r2SCAN+U run on Mg3Fe8Cr(SO4)8F8 (space group P-1, No. 2) (remark: the magnetic order is undecided) finished: magnetic moment = 0.07 μB/atom